DFT results

Crystal & Space group & Functional & Elastic Debye temperature [K] \\
\hline
strontium tellurate & C2/c, #15 & N12 & 378.9 \\
Ba6MoWO12 & R-3, #148 & PBEsol & 250.5 \\
Sr2BeP2 & Cmc21 & PBEsol & 338.5 \\
BeZnS2 & Cm, #8 & PBEsol & 468.6 \\